Simulation summary

| formula | symmetry | system | experiment | functional | remark | result |
|---|---|---|---|---|---|---|
| orthorhombic Ti3MoIr2(1 0 0) surface | Cmmm | 10.9 Å slab | - | N12 | - | theoretical band-gap energy 0.0 eV |
| tetragonal Ir4Cu(1 0 1) surface | I4/m | 6.4 Å slab | - | HSEsol | - | mean density of states in a window of roughly ±0.2 eV centred on E_F 0.670 states/eV per atom |
| orthorhombic CoNi11Zn4C2 | Fmmm | - | - | DFT (PBEsol) | - | formation energy -0.1 eV/atom |
| monoclinic Au3InGaSn | P21/m | neutral vacancy on the gold sublattice (next to 3 Au, 3 Ga, 3 In and 1 Sn), 24-atom cell, chemical potentials of the pure elements | - | PET-OMAD-S (machine-learned potential) | - | defect formation energy 0.9 eV |
| monoclinic ZrTi2MoN2 | P2/m | neutral hydrogen at an interstitial site, periodic cell with 24 atoms | - | HISS | - | mean density of states in a window of roughly ±0.4 eV centred on E_F 0.286 states/eV per atom |
| rhombohedral LaPt4CuGa2 | R-3m | zinc incorporated on the gallium sublattice, 1 of 8 replaced | - | MS-PBEl | doubtful: it includes the strain energy of another functional's geometry | substitutional energy 0.7 eV |
| tetragonal Mg4VO5(0 0 1) surface | I4/m | 8.5 Å slab | - | N12-SX | not the ground state | theoretical band-gap energy 1.3 eV |
| hexagonal TiVMo2N4 | P-6m2 | fluorine incorporated on the nitrogen sublattice (next to 3 Mo and 3 V), 1 of 16 replaced | - | r2SCAN+SOC | - | substitutional energy 0.0 eV |
| SrPd2Sb2 | P4/nmm | (100) surface, 11.6 Å film | - | r2SCAN+SOC | doubtful: it includes the strain energy of another functional's geometry | surface energy 0.7 J m⁻² |
| MgRh2Al | P4/mmm | (110) surface, 6.4 Å film | - | r2SCAN meta-GGA | - | surface energy 2.0 J m⁻² |
| tetragonal La5Tl3 | I4/mcm | - | - | MS1 | doubtful: it includes the strain energy of another functional's geometry | formation energy -0.5 eV/atom |
| tetragonal Cs2CuAuI6 | I4/mmm | neutral vacancy on the iodine sublattice (6-fold site), periodic cell with 30 atoms | - | r2SCAN+D4 | - | theoretical max. energy gap near E_F 1.490 eV; theoretical occupied-unoccupied gap 0.391 eV |
| hexagonal cadmium oxide (CdO) | P63mc | neutral hydrogen at an interstitial site, O-rich environment, 32 atoms per supercell | - | AM05 | doubtful: it includes the strain energy of another functional's geometry | defect formation energy -0.3 eV |
| trigonal Hf2NbC3 | P-3m1 | - | - | DFT-LDA | - | mean density of states in a window of roughly ±0.2 eV centred on E_F 0.271 states/eV per atom |
| In3Ga2PSb4 | Imm2 | (010) surface, 8.8 Å film | - | PET-MAD-S 1.6 (machine-learned potential) | - | surface energy 0.5 J m⁻² |
| In2GaP2As | Pm | neutral P vacancy (site 4 of 4), 24-atom cell | - | MS-PBEl | - | theoretical occupied-unoccupied gap 0.000 eV |
| cubic Y6In2N | Fm-3m | - | - | vdW-DF-cx | doubtful | mean density of states in a window of roughly ±0.4 eV centred on E_F 0.749 states/eV per atom |
| tetragonal Au4Cu | I4/mmm | neutral vacancy on the gold sublattice (next to 8 Au and 4 Cu), Au-rich environment, 25 atoms per supercell | - | r2SCAN meta-GGA | - | defect formation energy 0.9 eV |
| TiCrC2 | P63/mmc | neutral C vacancy, 32-atom cell | - | r2SCAN meta-GGA | - | avg. 1NN radial relaxation around the defect (+ outward, − inward) 0.017 Å; largest host-atom relaxation distance 0.095 Å |
| monoclinic Zr4N5 | C2/m | neutral vacancy on the zirconium sublattice (site 1 of 2), periodic cell with 27 atoms | - | DFT (PBEsol) | - | mean density of states in a window of roughly ±0.4 eV centred on E_F 0.365 states/eV per atom |
| HfSi2 | C2/c | Ni substituting for Si (next to 6 Hf and 2 Si), 1 in 20 | - | r2SCAN meta-GGA | - | mean density of states in a window of roughly ±0.4 eV centred on E_F 0.240 states/eV per atom |
| V2CGe | R3m | (11-20) surface, 7.4 Å film | - | r2SCAN meta-GGA | - | mean density of states in a window of roughly ±0.2 eV centred on E_F 0.599 states/eV per atom; spin polarisation of the electronic states near the Fermi level 23.26 % |
| 4H-silicon carbide | - | nickel incorporated on the silicon sublattice (site 1 of 2), 6.25% Ni doping | undoped SiC (4H, P63mc): band gap = 3.26 eV (300 K) | HSE06 hybrid DFT | - | theoretical max. energy gap near E_F 1.068 eV; theoretical occupied-unoccupied gap 0.000 eV |
| tetragonal Sr3Ir4Ga4 | I-42m | silicon incorporated on the gallium sublattice, 1 of 12 replaced | - | DFT (PBEsol) | - | mean density of states in a window of roughly ±0.4 eV centred on E_F 0.548 states/eV per atom |
| monoclinic Cu2SnTe3 | Cm | selenium incorporated on the tellurium sublattice (next to 3 Cu and 1 Sn), 1 of 15 replaced | - | mBEEF | doubtful: it includes the strain energy of another functional's geometry | substitutional energy -0.1 eV |
| monoclinic CoCu5Al4(0 1 0) surface | C2/m | 4.0 Å slab | - | DFT (PBEsol) | - | net spin moment 0.1 μB per atom |
| tetragonal IrNiCu2(1 1 0) surface | P4mm | 7.4 Å slab | - | r2SCAN+rVV10 | - | surface energy 2.6 J m⁻² |
| Ta3TiC3Si | Cm | neutral C vacancy (next to 3 Ta and 2 Ti), 24-atom cell | - | r2SCAN meta-GGA | doubtful: this method may have relaxed the cell to another structure than the given one | mean density of states in a window of roughly ±0.4 eV centred on E_F 0.347 states/eV per atom |
| Pt4Sn | I4/m | (110) surface, 8.9 Å film | - | MS0 | - | WF 5.0 eV |
| monoclinic Mg3CdZn3O7 | Cm | neutral cadmium antisite on the magnesium site (site 1 of 3), periodic cell with 28 atoms | - | r2SCAN meta-GGA | - | theoretical max. energy gap near E_F 1.521 eV; theoretical occupied-unoccupied gap 1.521 eV |
| tetragonal Ni2ZnAl2 | P4/mbm | neutral aluminum antisite on the nickel site, periodic cell with 30 atoms | - | DFT-LDA | - | mean density of states in a window of roughly ±0.4 eV centred on E_F 0.260 states/eV per atom |
| SnGe3Se3Te | R3m | Sb substituting for Sn, 1 in 4 | - | DFT (PBEsol) | - | substitutional energy 1.1 eV |